Pd4As (space group P-421c), (101) facet, d_slab = 7.6 Å
functional: r²SCAN
surface energy σ: 1.46 J m-2

In2MnHf2S6 (space group C2/m)
functional: LAK
magnetic moment per atom: 0.46 Bohr magnetons per atom

NiYb (space group Pnma)
functional: PET-OMat-S (machine-learned potential)
remark: doubtful: it relaxed to a cell whose proportions differ from the given one's by over 8%
cell volume per atom: 18.8 A^3/atom

Mg7InSn2 (space group I4/mmm)
functional: PBEsol
N(E) within ~0.4 eV of EF: 0.269 states/eV per atom